Computed values

* Si2H6* + F* → SiH3SiH2* + HF* on Si-terminated C54-TiSi2(111) at a precoverage of 15.4 F/nm², 1.36 nm² cell: RPBE//rev-vdW-DF2 (remark: the layer has a lower arrangement that the search missed; the surface itself rearranges; the layer rearranges into a lower form than its reference; may include a further rebuilding of the surface; it binds differently on the clean surface) transition-state energy relative to that on the clean surface, both referenced to the gas phase 1.25 eV
* decomposition of CH3CH(CH3)OH* into CH3C(CH3)OH* and H* over Ru(0001) with MeCp preadsorbed at 1.9 × 10¹⁴ cm⁻², 1.59 nm² cell: rev-vdW-DF2 (remark: this method missed its lab check on clean surfaces' barriers; the clean surface's cell may differ in width) transition-state energy relative to that on the clean surface, both referenced to the gas phase 0.24 eV
* HCHO* → HCO* + H* on ethylbenzene-precovered Mo(110) (1.7 molecules/nm²), 1.75 nm² cell, PhEt: ethylbenzene: rev-vdW-DF2 (remark: this method missed its lab check on clean surfaces' barriers; the search may have missed a lower arrangement of the layer; the clean surface's cell may differ in width) transition-state energy relative to that on the clean surface, both referenced to the gas phase 0.00 eV
* the reaction Al(CH3)2Cl* → Al(CH3)2* + Cl* on Al-terminated RuAl(100) precovered with 13.0 F per nm², 1.07 nm² cell: optB88-vdW//rev-vdW-DF2 (remark: the same calculation in rev-vdW-DF2 missed its lab check on clean surfaces' barriers; the layer rearranges into a higher form than its reference, and a lower one may exist; it binds differently on the clean surface) transition-state energy relative to that on the clean surface, both referenced to the gas phase 0.05 eV
* dissociation of adsorbed H2O2 into adsorbed OOH and H on Rh(111) with 1.9 preadsorbed Cp ligands per nm², 1.57 nm² cell: r²SCAN+rVV10//rev-vdW-DF2 (remark: the same calculation in rev-vdW-DF2 missed its lab check on clean surfaces' barriers; the slab's lower magnetic state isn't used; a reactant or product has no intact minimum; the clean surface's value is doubtful; the clean surface's cell may differ in width; further bonds break past the saddle) transition-state energy relative to that on the clean surface, both referenced to the gas phase 0.10 eV
* surface step Ir(CH2CHCH2)3* + O* → Ir(CH2CHCH2)2(CH2CHCH)* + OH* on an Ir(211) slab carrying 7.7 preadsorbed O atoms per nm², 1.82 nm² cell: optB88-vdW//rev-vdW-DF2 (remark: the same calculation in rev-vdW-DF2 missed its lab check on clean surfaces' barriers; a lower path, on which other bonds change too, may exist; it binds differently on the clean surface; the clean surface's cell may differ in width) transition-state energy relative to that on the clean surface, both referenced to the gas phase 3.88 eV
* SiH2Cl2* → SiHCl2* + H* on Cl-precovered Ni/Si-terminated NiSi(111) (6.9 Cl/nm²), 1.16 nm² cell: r²SCAN+rVV10//rev-vdW-DF2 (remark: the same calculation in rev-vdW-DF2 missed its lab check on clean surfaces' barriers; it binds differently on the clean surface) transition-state energy relative to that on the clean surface, both referenced to the gas phase 0.58 eV
* SiHCl3* decomposition to SiHCl2* + Cl* over Co/Si-terminated CoSi(100) with 13.7 atoms/nm² of predeposited silicon, 1.17 nm² cell: rev-vdW-DF2 (remark: this method missed its lab check on clean surfaces' barriers; the saddle is mainly another motion than the bond's breaking; it binds differently on the clean surface) transition-state energy relative to that on the clean surface, both referenced to the gas phase 1.21 eV
* SiH3N(CH3)2_ad → N(CH3)2_ad + SiH3_ad on Cl-precovered TaSi2(10-12) (Si-term., 7.9 Cl_ad/nm²), 1.53 nm² cell: rev-vdW-DF2 (remark: this method missed its lab check on clean surfaces' barriers; the layer has a lower arrangement that the search missed; the surface itself rearranges; the layer rearranges into a higher form than its reference, and a lower one may exist; may include a further rebuilding of the surface) transition-state energy relative to that on the clean surface, both referenced to the gas phase 1.32 eV
* SiH2I2* → SiH2I* + I* on O-precovered, Si-terminated Mo3Si(110) (17.0 O/nm²), 1.35 nm² cell: rev-vdW-DF2 (remark: this method missed its lab check on clean surfaces' barriers; the layer has a lower arrangement that the search missed; the surface itself rearranges; counts from the reactant's rearranged layer; the top may be too high, as its layer is in a higher form than the reactant's; the search may have missed a lower arrangement of the layer; may include a further rebuilding of the surface; only an estimate, as no saddle converged; it binds differently on the clean surface) transition-state energy relative to that on the clean surface, both referenced to the gas phase 1.81 eV
* the reaction Al(C2H5)3* → Al(C2H5)2* + C2H5* on Al/Ni-terminated NiAl(110) precovered with 3.0 Me-amd per nm², 1.64 nm² cell, Me-amd: N,N'-dimethylacetamidinate: rev-vdW-DF2 (remark: this method missed its lab check on clean surfaces' barriers; the barrier may be too high, as the path starts above the reactants' lowest state; it binds differently on the clean surface; the clean surface's cell may differ in width) transition-state energy relative to that on the clean surface, both referenced to the gas phase 2.16 eV
* the reaction Pt(CO)* → Pt* + CO* on Si-terminated PtSi(011) (axes b < a < c) precovered with 12.7 Pt per nm², 1.58 nm² cell: rev-vdW-DF2 (remark: this method missed its lab check on clean surfaces' barriers; the layer has a lower arrangement that the search missed; the barrier may be too high, as the path starts above the reactants' lowest state; the surface itself rearranges; counts from the reactant's rearranged layer; the top may be too high, as its layer is in a higher form than the reactant's; the layer is metastable) transition-state energy relative to that on the clean surface, both referenced to the gas phase -0.84 eV